nitrogen-on-oxygen substitutional defect in InGaZnO$_{4}$ (amorphous, 3 K/ps cooling), oxygen position formerly bound to zinc (1.97 Å) and indium (2.10, 2.27, 2.45 Å), electron chemical potential at the CBM, atomic references ½N$_{2}$ and ½O$_{2}$ by HISS (remark: a learned potential made the glass; not checked against measurements, and a related check on crystals missed; one site in one model) => formation energy (charge +1) 6.27 eV, formation energy (charge -1) 3.66 eV
MoF2 adsorbed on Mo(110) precovered with 6.2 O per nm², 1.12 nm² cell by optB88-vdW//rev-vdW-DF2 (remark: the same calculation in rev-vdW-DF2 missed its lab check on clean surfaces; the layer rearranges into a higher form than its reference, and a lower one may exist) => formation energy (against Mo(s), HF(g) and H2(g)) -1.14 eV, change in adsorption energy from the clean surface (positive if weaker) 1.04 eV
CH3C(CH)CHC(CH2)CH3 adsorbed on Ru(10-15) by RPBE//rev-vdW-DF2 (remark: the same calculation in rev-vdW-DF2 missed its lab check) => formation energy (against CH4(g) and H2(g)) 6.93 eV